Calculated properties

r²SCAN+rVV10 gives the band of the bend of OH bonded to Si (mixed with the Si-O stretch of OH bonded to Si; the higher in wavenumber of 2 such; one mode per cell) at the reacting site after the step In-O-H* + HfCl4 → In-O-HfCl3* + HCl (earlier: InMe3 binds at O-H and loses Me as CH4, then H2O replaces the grafted group's Me with OH, releasing CH4 (twice)) on α-cristobalite SiO<sub>2</sub>(101) surface with 4.9 single silanol groups per nm² (1.6 nm² cell) (remark: the product may have lower forms) a contribution of the assigned motion to the band of 68 %.